First-principles data

Within HISS, the (010) orthorhombic Fe$_4$Co$_3$PtNi$_2$ surface (Amm2, #38) (d$_{slab}$ = 5.4 Å) is found to have a calculated band gap of 0.00 eV.
Within DFT (PBEsol), the (10$\bar{1}$0) hexagonal Mg$_3$PdGa$_2$Al$_3$ surface (P$\bar{6}$2m, #189) (d$_{slab}$ = 5.9 Å) is found to have a calculated band gap of 0.00 eV.